Computed values

Calculations on the reaction O-WCl4* + GeH4 → O-WHCl3* + GeH3Cl (ligand swap with a co-reactant; following O-H* + WCl5 → O-WCl4* + HCl; the grafted W is bonded to one O and one OH of the surface) on hydroxylated α-cristobalite SiO2(101) with 4.9 single silanols per nm² (1.63 nm² cell) with HSE06-D3(BJ)//r2SCAN+rVV10 (remark: not checked against measurements) yield an activation barrier from the adsorbed state of 0.94 eV, a transition-state energy relative to the separated reactants of 0.49 eV and a reverse barrier from the adsorbed products of 0.60 eV.
Calculations on the reaction NH2* + MeSO3H → O3SMe* + NH3 (MeSO3H = methanesulfonic acid) on amorphous Si3N4 film surface with NH2 and NH site densities of 4.3 and 4.3 nm⁻², respectively (1.16 nm² cell) with rev-vdW-DF2//r2SCAN+rVV10 (remark: r2SCAN+rVV10 missed its lab check on barriers; its edge-sharing tetrahedra may be unusually reactive; one patch of a glass that a learned potential made; the slab has a lower form) yield an E_a from the adsorbed state of 0.47 eV, a transition-state energy relative to the separated reactants of -0.52 eV and a greatest barrier out of a local minimum on the reaction path of 0.63 eV.
With HSE06-D3(BJ)//r2SCAN+rVV10, we obtain for the reaction SiHCl3(g) → SiCl3* + H* (dissociative adsorption) at two neighbouring atoms of a step's edge (bare Si and bare Si) on otherwise H-passivated Si(001)-2×1 surface with non-rebonded SB steps (4.73 nm² cell) (remark: r2SCAN+rVV10 missed its lab check on barriers; a spin crossing wasn't calculated; its electronic state is in doubt) an activation barrier from the adsorbed state of 0.45 eV, a transition-state energy relative to the separated reactants of -0.12 eV, a reverse activation energy of 2.34 eV and an overall energy barrier (largest rise from any state to a later one) of 0.45 eV.
With r2SCAN+rVV10, we obtain for the etch step (*Si)2GeCl2 + Cl2(g) → (*Si)GeCl3 + *SiCl (Cl2 breaking the Ge-Si back bond; once the site has reacted with 1 Cl2) on Si0.5Ge0.5(100)-(2×1) surface, each dimer atom capped by one Cl (at a site where one Ge atom starts bonded to Cl at 2.14, Cl at 2.24, Si at 2.37, Si at 2.46 Å, 1.22 nm² cell) (remark: this method missed its lab check on barriers; a lower path may exist; includes the strain of a crowded layer; one random arrangement of the alloy) an intrinsic activation energy (relative to the adsorbed reactant) of 0.57 eV, a transition-state energy relative to the separated reactants of 0.36 eV, a reverse activation energy of 2.87 eV and an overall barrier (largest rise from any state to a later one) of 0.57 eV.
Calculations on the reaction PH2* → PH* + H* (decomposition of an adsorbed fragment; the group's H moves to a surface C atom that is two bonds from its site) at two neighbouring atoms of a step's edge (C-PH2 and bare C) on otherwise H-covered 4H-SiC(0001) with bilayer steps (2.62 nm² cell) with r2SCAN+rVV10 (remark: this method missed its lab check on barriers) yield an E_act, measured from the start of the reaction coordinate of 0.56 eV and a reverse activation energy of 1.56 eV.
With ωB97M-V//r2SCAN+rVV10, we obtain for the ligand transfer F* + AlCl(CH3)2 → CH3* + AlFCl(CH3), which hands CH3 to a top Al atom (originally bonded to 3 O and 3 F) on surface-fluorinated α-Al2O3(0001), 15.3 F nm⁻² (1.37 nm² cell) (remark: r2SCAN+rVV10 missed its lab check on barriers; a surface atom is also pulled from its site) an intrinsic activation energy (relative to the adsorbed reactant) of 1.68 eV, a transition-state energy relative to the separated reactants of 1.26 eV and a reverse barrier from the adsorbed products of 0.79 eV.